Formula & Space group & Theory & ΔHf [eV/atom] & experiment \\
\hline
ZrTi3O8 & C222 & r2SCAN & -3.4 & - \\
triclinic Zr4HfSc7Ba4AsS23 & No. 1 & r²SCAN+rVV10 & -2.1 & - \\
orthorhombic ZrCe2BaN4 & No. 65 & r2SCAN & -1.5 & - \\
Sr2MnGe3(PO4)6 & P1 & r²SCANh & -2.4 & - \\
tetragonal Nb2Ca9O9 & No. 139 & r2SCAN & -2.8 & - \\
orthorhombic FeMgO2 & No. 51 & r²SCAN+U & -2.2 & - \\
monoclinic Au2Ir2RhZr & No. 12 & r2SCAN & -0.5 & - \\
CaZn(CO3)2 & P-421m & PBE0 & -1.9 & - \\
trigonal HfScMgN3 & No. 151 & r2SCAN & -1.8 & - \\
orthorhombic RbClO4 & No. 62 & r²SCAN+rVV10 & -0.8 & formation enthalpy -437.19 kJ/mol (298 K) \\
MgS & P63/mmc & r2SCAN & -1.5 & MgS (Fm-3m): formation enthalpy -346 kJ/mol (298.15 K) \\
cubic OsMnHf2 & No. 225 & r2SCAN & -0.4 & - \\
orthorhombic Al4Ac & No. 74 & r2SCAN & -0.2 & - \\
monoclinic V2Se9 & No. 15 & r²SCAN+rVV10 & -0.5 & - \\
rhombohedral BaTlF5 & No. 148 & r2SCAN & -3.0 & - \\
orthorhombic Mn4Cu7Sr6O10S6 & No. 35 & r2SCAN & -1.8 & - \\